Relaxed structures from a DFT study of interstitial O near the interface of Al2O3 on As-terminated In0.5Ga0.5As(001)

They can include metastable forms and reference structures, such as a clean host or a free molecule. Learned potentials proposed many of the starting structures, and made any amorphous part.

A periodic cell (Al58As56Ga24H4In24O82, charge -2), relaxed in HSE06:
248
Lattice="11.849 0 0 0 11.7451 0 -0.5169 -0.4714 31.2563" pbc="T T T"
As 7.981 2.09 0.18
As 4.181 4.739 0.213
As 0.881 0.71 0.251
As 0.65 6.52 0.342
As 8.105 7.8 0.282
As 10.639 4.852 0.375
H 5.269 5.782 0.408
As 9.614 9.732 0.632
As 3.43 9.341 0.687
In 11.792 2.785 1.546
In 5.739 2.959 1.637
In 5.775 8.752 1.572
Ga 2.631 11.484 1.624
Ga 8.53 0.034 1.717
Ga 2.581 5.769 1.814
In 11.74 8.585 1.801
Ga 9.031 5.949 1.857
As 4.122 1.332 2.989
As 10.084 1.41 3.098
As 7.391 4.425 3.09
As 4.173 7.195 3.159
As 7.254 10.212 3.193
As 1.417 4.159 3.255
As 1.369 10.127 3.295
As 10.159 7.334 3.48
In 5.657 -0.052 4.629
Ga 2.851 2.761 4.637
Ga 8.694 2.853 4.567
In 11.583 11.636 4.648
In 5.716 5.731 4.66
In 11.721 5.675 4.743
Ga 2.808 8.652 4.658
Ga 8.66 8.781 4.744
As 1.425 1.319 6.091
As 7.322 1.387 6.069
As 4.18 4.222 6.14
As 10.037 4.256 6.138
As 7.287 7.247 6.129
As 4.134 10.171 6.123
As 1.454 7.2 6.153
As 10.045 10.204 6.19
Ga 8.676 -0.064 7.591
In 5.771 2.801 7.636
In 11.688 2.798 7.577
Ga 2.805 5.717 7.583
Ga 8.68 5.777 7.583
In 5.728 8.722 7.626
In 11.675 8.681 7.6
Ga 2.767 11.615 7.603
As 10.077 1.353 9.048
As 1.421 4.284 9.046
As 4.149 7.191 9.046
As 4.154 1.33 9.079
As 7.334 4.318 9.081
As 10.054 7.227 9.063
As 1.411 10.154 9.078
As 7.338 10.204 9.066
In 11.663 -0.11 10.545
Ga 2.791 2.828 10.527
Ga 8.733 2.84 10.506
In 11.643 5.728 10.519
Ga 2.777 8.636 10.517
Ga 8.705 8.734 10.544
In 5.772 -0.096 10.585
In 5.713 5.761 10.576
As 4.199 10.075 11.939
As 1.389 1.409 11.979
As 7.378 1.431 12.009
As 10.109 4.223 12.01
As 1.371 7.19 11.978
As 7.324 7.25 11.99
As 10.09 10.185 12.033
As 4.145 4.26 12.051
Ga 2.813 -0.145 13.27
Ga 8.699 5.723 13.376
Ga 8.78 0.011 13.49
Ga 2.676 5.69 13.479
In -0.173 8.672 13.503
In -0.155 2.822 13.61
In 5.813 2.862 13.574
In 5.772 8.693 13.56
As 4.148 1.25 14.761
As 1.435 10.283 14.78
As 9.995 7.149 14.859
As 4.013 7.202 14.864
As 7.418 10.297 14.883
As 7.367 4.453 15.02
As 1.413 4.257 15.135
As 10.151 1.362 15.152
Ga 8.795 8.795 16.301
Ga 2.862 8.922 16.26
In 5.628 -0.168 16.367
Ga 2.807 2.468 16.452
Ga 8.73 2.972 16.494
In 5.529 5.803 16.46
In 11.557 5.797 16.481
In -0.006 -0.184 16.626
As 0.765 8.011 17.453
As 6.601 7.99 17.517
As 4.65 3.63 17.561
H 8.412 0.357 17.715
As 7.307 1.403 17.763
As 4.689 9.631 17.846
As 2.136 0.565 17.892
As 10.664 9.499 17.866
As 10.072 4.516 18.27
H 1.096 7.736 18.904
Al 3.123 4.001 19.299
O 9.585 -0.272 19.688
O 1.485 4.66 19.714
O 0.003 1.968 19.816
O 6.946 5.874 19.837
Al -0.06 3.74 19.936
Al 6.944 7.797 19.934
Al 8.705 5.683 19.984
Al 7.473 1.724 20.219
O 2.984 2.48 20.175
O 6.946 9.569 20.217
O 4.535 0.276 20.443
Al 10.461 1.026 20.357
Al 1.547 1.105 20.367
O 3.905 5.216 20.41
O 8.786 7.464 20.45
O 9.144 2.299 20.477
Al 8.34 10.63 20.474
O 6.083 2.736 20.739
Al 5.652 10.77 20.701
Al 4.488 1.911 20.808
Al 5.521 5.707 20.854
O 0.775 11.323 20.935
O 7.157 0.125 20.95
Al 2.208 5.753 21.052
O 5.485 7.468 21.13
O 2.626 7.464 21.43
O 8.875 4.831 21.56
O 11.303 3.679 21.705
O 0.476 6.169 21.757
Al 9.733 8.226 21.799
O 11.468 8.665 21.859
O 9.148 9.926 21.897
Al 4.132 8.249 22.035
O 1.535 1.793 22.095
Al 9.43 3.155 22.061
O 4.731 9.965 22.056
O 10.515 0.911 22.176
Al 0.539 10.232 22.221
O 6.3 5.055 22.372
Al 1.049 7.709 22.431
O 4.349 2.594 22.529
Al 6.147 3.247 22.499
O 2.279 4.708 22.456
O 7.802 2.477 22.652
Al 7.993 5.673 22.841
Al 2.569 3.048 22.878
Al 0.427 4.785 22.884
Al -0.065 2.045 23.035
O 9.014 7.128 23.041
O 1.856 9.35 22.993
Al 9.798 11.198 22.952
Al 4.767 10.954 23.596
O 10.165 2.893 23.738
O 11.293 10.637 23.669
O 5.91 0.732 23.764
O 4.032 7.696 23.756
O 0.945 3.337 23.852
O 8.489 -0.09 24.007
Al 7.515 1.403 24.02
O 3.563 0.48 24.183
O 1.155 7.335 24.19
O 6.087 3.199 24.34
O 8.347 4.761 24.338
O 11.34 5.313 24.434
O 6.085 9.96 24.361
Al 4.642 1.922 24.462
O 0.429 1.169 24.563
O 6.928 6.704 24.577
Al 2.495 8.594 24.565
O 3.188 3.14 24.727
Al 8.652 7.453 24.788
O 8.894 9.133 24.799
Al 9.982 4.238 24.886
Al 5.213 7.106 24.899
O 3.718 9.936 24.872
Al 7.707 10.306 24.912
Al 6.622 4.802 25.044
Al -0.063 -0.336 25.173
O 4.898 5.416 25.312
Al 1.472 2.384 25.364
Al 0.619 6.228 25.477
Al 2.988 -0.322 25.703
O 7.929 1.663 25.778
Al 3.45 4.543 25.841
O 1.326 10.627 25.884
O 2.251 5.771 26.043
Al 5.288 9.832 25.988
O 9.569 6.8 26.086
O 4.965 1.914 26.284
O 2.177 8.339 26.337
O 10.523 0.217 26.366
O 2.434 1.217 26.417
O 5.239 8.087 26.377
O 0.829 3.429 26.536
O 9.83 3.484 26.478
Al 9.54 1.72 26.58
O 7.045 10.261 26.565
Al 6.573 2.413 26.658
O 6.799 4.183 26.694
O 4.372 11.037 26.926
O 0.208 6.703 27.226
O 11.111 9.29 27.258
Al 1.111 9.498 27.338
Al 10.262 7.716 27.396
O 3.517 3.792 27.481
Al 2.154 6.938 27.534
Al 3.539 1.982 27.566
Al 10.714 10.939 27.863
Al 5.173 7.618 28.1
Al 1.074 3.553 28.208
O 8.522 8.429 28.223
Al 7.751 10.009 28.151
O 6.94 2.04 28.329
Al 9.682 3.73 28.311
Al 6.743 4.87 28.305
O 3.833 6.491 28.268
O 9.418 1.931 28.368
O 0.534 11.104 28.376
O 6.585 6.616 28.468
O 9.095 11.138 28.538
O 1.808 8.45 28.686
Al 4.793 11.182 28.667
O 1.92 2.089 28.807
O 11.313 4.159 28.765
O 8.426 4.908 28.78
O 1.732 5.214 28.768
O 4.524 1.296 28.915
O 10.227 6.806 28.948
O 4.72 9.138 28.876
Al 3.615 4.838 28.974
Al -0.072 5.88 29.039
O 6.618 11.13 28.991
Al 8.025 0.806 29.11
Al 8.392 6.846 29.146
O 5.448 4.088 29.2
O 3.036 11.036 29.292
Al 1.593 0.409 29.409
Al 5.745 2.347 29.627
Al 3.066 9.278 29.637
H 9.457 9.502 30.445

A periodic cell (Al58As56Ga24H4In24O82, charge +1, net moment 1 μB), relaxed in HSE06:
248
Lattice="11.849 0 0 0 11.7451 0 -0.5169 -0.4714 31.2563" pbc="T T T"
As 7.943 2.08 0.214
As 4.16 4.708 0.191
As 0.932 0.763 0.252
As 10.662 4.857 0.344
As 0.659 6.526 0.332
As 8.158 7.732 0.276
H 5.237 5.769 0.364
As 9.606 9.71 0.625
As 4.026 9.97 0.658
In 11.809 2.819 1.55
Ga 8.547 0.036 1.722
In 5.761 3.003 1.655
In 5.996 8.641 1.698
Ga 2.572 5.727 1.79
In 11.715 8.602 1.8
Ga 2.638 11.707 1.751
Ga 9.069 5.95 1.864
As 4.181 1.427 3.084
As 10.104 1.436 3.081
As 7.42 4.46 3.093
As 4.132 7.249 3.082
As 1.422 10.137 3.238
As 1.422 4.18 3.279
As 7.334 10.242 3.265
As 10.195 7.336 3.496
In 11.633 -0.069 4.618
Ga 8.726 2.883 4.576
In 5.748 5.811 4.624
In 5.701 -0.029 4.674
Ga 2.88 2.839 4.694
Ga 2.839 8.708 4.668
In 11.755 5.707 4.78
Ga 8.736 8.815 4.787
As 1.451 1.361 6.093
As 7.363 1.427 6.085
As 4.218 4.321 6.145
As 7.315 7.295 6.13
As 4.163 10.203 6.141
As 10.063 4.285 6.151
As 1.494 7.248 6.159
As 10.119 10.255 6.201
Ga 2.788 -0.085 7.608
Ga 8.723 -0.021 7.603
In 11.72 2.84 7.593
In 5.803 2.86 7.628
Ga 2.838 5.784 7.613
Ga 8.703 5.813 7.584
In -0.127 8.726 7.621
In 5.766 8.76 7.646
As 4.177 1.385 9.068
As 10.117 1.397 9.066
As 1.437 4.347 9.067
As 7.364 4.362 9.087
As 4.181 7.247 9.077
As 10.079 7.273 9.062
As 1.45 10.202 9.095
As 7.376 10.248 9.081
Ga 2.817 2.879 10.52
Ga 8.771 2.893 10.503
In 11.657 5.796 10.549
Ga 2.809 8.697 10.536
In -0.157 -0.075 10.554
In 5.774 -0.061 10.576
In 5.747 5.798 10.582
Ga 8.742 8.773 10.556
As 1.421 1.45 11.981
As 7.396 1.472 11.973
As 10.11 4.291 12.039
As 1.382 7.286 12.01
As 7.347 7.294 12.003
As 4.22 10.116 11.984
As 4.162 4.309 12.053
As 10.131 10.22 12.058
Ga 2.824 -0.092 13.286
Ga 8.769 0.042 13.443
Ga 2.699 5.769 13.45
Ga 8.696 5.79 13.419
In 5.87 2.922 13.526
In -0.13 2.867 13.576
In 5.79 8.7 13.587
In -0.136 8.755 13.588
As 4.279 1.237 14.729
As 4.047 7.188 14.923
As 10.041 7.177 14.911
As 7.468 10.298 14.876
As 1.504 10.38 14.91
As 10.079 1.46 15.072
As 1.431 4.341 15.082
As 7.328 4.505 15.055
Ga 3.046 2.727 16.169
Ga 8.833 8.825 16.325
Ga 2.886 8.876 16.309
In 5.737 -0.174 16.377
In -0.234 -0.127 16.522
Ga 8.708 3.046 16.502
In 5.518 5.776 16.592
In 11.551 5.778 16.559
As 0.777 8.018 17.496
As 6.617 8.009 17.538
H 8.481 0.407 17.725
As 1.684 1.332 17.762
As 7.349 1.419 17.754
As 4.577 3.604 17.81
As 10.701 9.545 17.925
As 4.746 9.634 17.875
As 10 4.452 18.263
O 1.267 3.025 18.422
H 1.114 7.793 18.953
Al 2.7 3.909 19.287
Al -0.008 3.534 19.725
O 6.839 5.876 19.84
O 9.475 11.382 19.769
O 1.318 4.841 19.893
Al 8.604 5.678 19.963
Al 6.86 7.792 19.959
O -0.046 1.709 20.103
Al 1.59 0.949 20.245
Al 7.406 1.694 20.201
O 4.373 0.35 20.292
O 6.83 9.549 20.263
O 8.747 7.449 20.399
Al 10.31 0.904 20.532
O 9.092 2.223 20.505
O 3.771 5.079 20.584
Al 8.205 10.599 20.592
Al 5.482 10.785 20.582
Al 4.434 1.98 20.729
O 2.656 2.459 20.717
O 6.047 2.764 20.682
O 6.989 0.122 20.916
Al 5.407 5.678 20.874
Al 2.131 5.811 21.133
O 5.386 7.448 21.116
O 1.245 -0.299 21.358
O 11.156 3.733 21.518
O 2.569 7.488 21.51
O 8.736 4.897 21.573
O 0.298 6.364 21.733
Al 9.804 8.188 21.685
Al 9.345 3.26 21.947
O 11.483 8.842 21.938
O 9.059 9.802 21.92
O 4.634 10 22.014
Al 4.092 8.261 22.06
O 10.484 0.589 22.3
Al 6.154 3.272 22.445
O 6.23 5.07 22.398
O 4.395 2.599 22.494
Al 1.002 7.761 22.539
Al 0.619 10.308 22.458
O 7.764 2.484 22.6
O 1.945 4.714 22.569
Al 0.133 4.879 22.597
Al 2.68 3.143 22.664
Al 7.907 5.811 22.9
O 9.205 7.106 22.988
O 1.849 9.297 23.173
Al 11.401 1.765 23.293
O 1.236 2.331 23.275
Al 9.713 10.764 23.256
O 10.072 2.902 23.615
Al 4.745 10.917 23.585
O 5.864 0.68 23.76
O 4.069 7.669 23.77
O 11.378 10.669 23.896
O 8.428 -0.05 24.006
Al 7.45 1.424 23.987
O 3.509 0.451 24.127
O 1.189 7.187 24.241
O 6.106 3.096 24.304
O 11.411 5.051 24.317
O 7.055 6.933 24.291
Al 4.607 1.889 24.409
O 8.307 4.771 24.353
O 6.074 9.924 24.364
O 3.202 3.243 24.599
Al 8.76 7.643 24.628
Al 2.537 8.47 24.647
O 8.993 9.367 24.552
Al 9.931 4.179 24.846
Al 5.361 7.124 24.815
O 3.718 9.907 24.892
Al 7.65 10.389 24.941
O -0.046 1.383 25.006
Al 6.66 4.606 25.063
Al 1.524 2.37 25.157
O 5.08 5.415 25.264
Al -0.128 -0.299 25.429
Al 0.813 5.852 25.408
Al 2.987 -0.34 25.681
O 7.892 1.617 25.782
Al 3.584 4.549 25.792
O 2.506 5.871 26.005
O 9.572 6.931 25.951
Al 5.268 9.799 25.994
O 1.332 10.713 26.016
O 4.919 1.92 26.244
O 1.013 3.736 26.176
O 2.424 1.28 26.261
O 5.306 8.041 26.342
O 9.858 3.385 26.417
O 2.202 8.397 26.417
O 10.324 0.006 26.507
Al 9.505 1.614 26.591
O 7.049 10.238 26.586
Al 6.541 2.299 26.702
O 6.811 4.06 26.715
O 4.379 11.073 26.893
O 0.283 6.556 27.057
Al 10.574 7.509 27.217
O 11.14 9.191 27.295
O 3.501 3.79 27.441
Al 1.119 9.517 27.412
Al 3.496 1.978 27.501
Al 2.187 6.927 27.513
Al 1.132 3.618 27.941
Al 10.595 10.77 27.996
Al 5.223 7.571 28.068
Al 7.634 10.007 28.244
Al 9.695 3.672 28.263
Al 6.76 4.779 28.319
O 3.853 6.489 28.304
O 9.364 1.901 28.363
O 6.877 1.98 28.375
O 6.589 6.513 28.435
O 8.302 8.449 28.392
O 0.42 11.059 28.448
O 1.82 2.077 28.585
O 11.361 4.096 28.595
Al 4.73 11.198 28.641
O 8.46 4.858 28.737
O 1.736 5.213 28.695
O 9.012 11.084 28.702
O 10.266 6.752 28.802
O 1.762 8.379 28.757
O 4.696 9.102 28.806
O 4.421 1.298 28.899
Al 3.632 4.826 28.958
O 6.512 11.157 29.02
Al -0.063 5.776 29.098
Al 8.402 6.827 29.052
Al 7.987 0.791 29.173
O 5.423 4.044 29.195
O 2.944 10.989 29.177
Al 1.528 0.428 29.347
Al 3.066 9.237 29.579
Al 5.666 2.304 29.654
H 9.454 9.44 30.438

A periodic cell (Al58As56Ga24H4In24O81), relaxed in r2SCAN:
247
Lattice="11.849 0 0 0 11.7451 0 -0.5169 -0.4714 31.2563" pbc="T T T"
As 7.978 2.063 0.2
As 4.158 4.704 0.193
As 0.895 0.701 0.254
As 0.662 6.498 0.337
As 8.109 7.785 0.261
As 10.638 4.828 0.366
H 5.255 5.74 0.385
As 9.626 9.727 0.621
As 3.456 9.342 0.668
In 11.795 2.768 1.557
In 5.79 8.731 1.578
Ga 2.636 11.461 1.631
Ga 8.539 0.013 1.739
In 5.743 2.941 1.66
Ga 2.588 5.738 1.825
Ga 9.038 5.939 1.848
In 11.748 8.571 1.802
As 4.121 1.31 3.011
As 10.094 1.389 3.121
As 7.408 4.414 3.105
As 4.179 7.173 3.171
As 7.271 10.184 3.218
As 1.429 4.134 3.276
As 1.384 10.106 3.311
As 10.164 7.315 3.485
Ga 8.708 2.836 4.582
In 5.671 11.674 4.644
Ga 2.864 2.742 4.66
In 5.728 5.714 4.68
Ga 2.823 8.63 4.672
In 11.599 11.617 4.671
In 11.732 5.66 4.755
Ga 8.678 8.758 4.764
As 1.448 1.296 6.127
As 7.346 1.362 6.094
As 4.15 10.146 6.147
As 4.193 4.2 6.175
As 10.051 4.238 6.162
As 1.476 7.176 6.178
As 7.312 7.222 6.161
As 10.061 10.18 6.222
Ga 8.695 -0.084 7.615
In 11.706 2.784 7.599
Ga 2.822 5.697 7.609
Ga 8.704 5.754 7.607
In 5.749 8.702 7.648
In 11.698 8.657 7.625
Ga 2.791 11.584 7.626
In 5.793 2.772 7.658
As 4.18 1.292 9.119
As 10.094 1.336 9.084
As 1.443 4.264 9.091
As 7.367 4.287 9.115
As 4.164 7.173 9.084
As 10.08 7.199 9.106
As 1.445 10.121 9.119
As 7.368 10.177 9.107
Ga 2.815 2.792 10.54
Ga 8.763 2.822 10.542
In -0.16 -0.133 10.557
In 5.796 -0.138 10.628
In 5.741 5.734 10.586
In 11.672 5.709 10.57
Ga 2.804 8.609 10.562
Ga 8.736 8.709 10.572
As 1.424 1.376 12.012
As 7.35 7.217 12.025
As 4.22 10.037 12.021
As 7.417 1.4 12.054
As 4.164 4.231 12.072
As 10.13 4.202 12.08
As 1.411 7.166 12.058
As 10.128 10.163 12.07
Ga 2.824 -0.17 13.318
Ga 8.723 5.724 13.417
Ga 8.828 -0.016 13.515
Ga 2.727 5.644 13.517
In -0.112 2.78 13.639
In 5.829 2.836 13.572
In 5.797 8.621 13.616
In -0.139 8.67 13.555
As 4.169 1.233 14.813
As 10.023 7.141 14.913
As 1.498 10.258 14.882
As 7.473 10.253 14.895
As 4.071 7.067 14.984
As 7.418 4.369 15.067
As 10.219 1.32 15.203
As 1.445 4.231 15.211
Ga 2.911 8.826 16.301
Ga 8.866 8.81 16.348
In 5.681 -0.228 16.355
Ga 2.754 2.406 16.45
Ga 8.813 2.923 16.528
In 11.558 5.779 16.538
In 5.732 5.757 16.568
In 0.031 -0.221 16.726
As 0.819 7.965 17.542
As 6.652 8.016 17.556
H 8.46 0.267 17.657
As 7.386 1.326 17.735
As 4.665 3.364 17.764
As 4.7 9.614 17.875
As 2.241 0.596 18.005
As 10.71 9.465 17.988
As 10.047 4.516 18.306
Al 3.091 4.39 19.043
H 1.158 7.686 18.994
O 9.486 -0.278 19.684
O 1.488 4.564 19.721
O -0.076 1.877 19.755
O 6.892 5.924 19.833
Al -0.102 3.657 19.915
Al 8.651 5.712 20.004
Al 6.909 7.857 19.963
O 4.553 0.492 20.203
Al 7.54 1.713 20.168
O 6.858 9.629 20.214
Al 1.381 0.928 20.338
Al 4.644 2.175 20.335
O 3.849 5.396 20.282
Al 10.386 0.99 20.369
O 9.168 2.316 20.489
O 8.732 7.502 20.459
Al 8.255 10.642 20.523
O 6.268 2.864 20.587
Al 5.561 10.898 20.61
Al 5.481 5.793 20.868
O 7.101 0.178 20.968
O 0.651 11.229 20.95
Al 2.17 5.807 21.059
O 5.445 7.546 21.142
O 2.574 7.518 21.407
O 8.837 4.87 21.575
O 11.301 3.644 21.681
O 0.45 6.163 21.716
O 1.647 1.899 21.815
Al 9.69 8.235 21.813
O 11.42 8.646 21.879
O 9.099 9.935 21.914
O 4.295 2.807 22.04
Al 4.07 8.344 22.008
O 4.62 10.1 21.962
Al 9.378 3.199 22.069
O 10.517 0.873 22.171
O 6.247 5.094 22.343
Al 0.459 10.19 22.284
Al 6.104 3.27 22.383
O 2.304 4.773 22.446
Al 1.008 7.707 22.431
O 7.77 2.511 22.638
Al 2.636 3.087 22.767
Al 0.428 4.782 22.861
Al 7.933 5.715 22.874
Al -0.097 2.061 22.97
O 9.024 7.127 23.048
O 1.824 9.36 22.997
Al 9.755 11.193 22.984
Al 4.729 11.005 23.549
O 5.856 0.782 23.713
O 10.161 2.893 23.718
O 0.992 3.29 23.734
O 4.012 7.735 23.713
O 11.235 10.604 23.705
O 8.439 -0.05 23.996
Al 7.468 1.445 24.002
O 3.527 0.534 24.143
O 5.974 3.211 24.231
O 1.126 7.334 24.176
O 8.303 4.723 24.324
O 6.054 9.998 24.299
O 0.482 1.13 24.435
O 11.344 5.276 24.399
O 6.925 6.712 24.491
Al 4.649 1.906 24.561
O 3.24 3.149 24.618
Al 2.478 8.603 24.56
Al 5.207 7.12 24.84
Al 8.646 7.488 24.779
O 8.874 9.171 24.768
O 3.694 9.972 24.822
Al 9.953 4.242 24.878
Al 7.669 10.33 24.886
Al 6.574 4.762 25.013
Al -0.069 -0.317 25.162
Al 1.49 2.372 25.277
O 4.886 5.436 25.274
Al 0.593 6.218 25.46
Al 2.966 -0.309 25.679
O 7.89 1.689 25.77
Al 3.44 4.554 25.794
Al 5.26 9.848 25.945
O 1.317 10.645 25.873
O 2.238 5.776 25.996
O 9.574 6.798 26.049
O 10.527 0.252 26.338
O 4.977 1.91 26.319
O 5.232 8.098 26.319
O 2.185 8.354 26.325
O 2.443 1.251 26.364
O 0.83 3.43 26.441
O 9.811 3.492 26.467
O 7.01 10.271 26.532
Al 9.516 1.73 26.574
Al 6.576 2.397 26.736
O 6.762 4.166 26.669
O 4.35 11.055 26.893
O 0.193 6.71 27.193
O 11.103 9.3 27.224
Al 1.104 9.51 27.333
O 3.495 3.796 27.433
Al 10.268 7.714 27.375
Al 2.141 6.937 27.514
Al 3.5 1.989 27.588
Al 10.7 10.947 27.841
Al 1.06 3.563 28.131
Al 5.164 7.628 28.051
Al 7.733 10.008 28.12
O 3.828 6.493 28.223
O 8.515 8.429 28.177
Al 9.668 3.731 28.314
Al 6.723 4.88 28.282
O 9.405 1.931 28.361
O 6.937 2.053 28.392
O 6.576 6.628 28.421
O 0.519 11.118 28.357
O 9.078 11.139 28.503
Al 4.777 11.182 28.648
O 11.312 4.16 28.718
O 1.722 5.224 28.714
O 1.787 8.444 28.675
O 1.899 2.091 28.754
O 8.408 4.912 28.757
O 4.703 9.147 28.827
O 4.508 1.302 28.918
Al 3.608 4.844 28.945
O 10.223 6.807 28.93
Al -0.078 5.878 29.042
O 6.604 11.131 28.967
Al 8.018 0.793 29.138
Al 8.383 6.853 29.123
O 5.421 4.096 29.171
O 3.013 11.034 29.258
Al 1.575 0.412 29.404
Al 3.056 9.274 29.619
Al 5.71 2.36 29.674
H 9.473 9.504 30.435
